strontium aluminum antimonide Sr5Al2Sb6 (Pbam), temperature: 300, bands: hse06, carriers: electrons, doping: 19 by perturbation theory (r2SCAN) => high-frequency dielectric constant ε_∞ used in the AMSET calculation 10.6
CuAl3SiAs4Te (P1), temperature: 300 by Boltzmann equation in PET-MAD, on a structure that the potential relaxed and DFT didn't => average κ_L at room temperature (MLIP, BTE) 14.70 W/m-K, lattice contribution to the thermal conductivity at room temperature, maximum over all directions (Boltzmann transport, machine-learnt potential) 15.63 W/m-K, lowest directional lattice thermal conductivity at room temperature from the Boltzmann transport equation with a machine-learning interatomic potential 14.01 W/m-K, MLIP-based Boltzmann-transport lattice thermal conductivity anisotropy (highest/lowest direction) at room temperature 1.12, average lattice thermal conductivity without isotope scattering at room temperature from the Boltzmann transport equation with a machine-learned interatomic potential 14.90 W/m-K, MLIP-BTE average phonon linewidth normalized by frequency at room temperature 0.71 %
iron gallium fluoride FeGaF5 (C2/m) by a learned potential, harmonic, on a structure that the potential relaxed and DFT didn't => minimum optical mode frequency at Γ from a machine-learning force field (MLFF, imaginary modes negative) 63 cm-1, highest zone-centre mode wavenumber from an ML force field neglecting LO/TO splitting 679 cm-1, phonon ω_min over cell-doubling q (ML potential, < 0 if imaginary) -55 cm-1, MLIP minimum phonon frequency ω_min (negative if imaginary, otherwise 0) -55 cm-1, MLIP maximum phonon frequency 728 cm-1
tungsten iridium boride WIrB4 (P-6m2) by DFT-r2SCAN => E_form -0.24 eV/atom
vanadium platinum gold nitride V4PtAu5N2 (P-6m2) by DFT-r2SCAN => G 53 GPa, Young's modulus 144 GPa
intermetallic Ta3Co2Ni4Zn3 (P-3m1) by DFT-r2SCAN => magnetic moment per atom 0.00 Bohr magnetons per atom
copper niobium oxide CuNbO3 (R-3c), (02-21) surface by DFT-r2SCAN => surface formation energy 0.79 J m-2
Th4TiGe4MoN14 (Cm) by DFT-HSE06 => calculated band gap 3.30 eV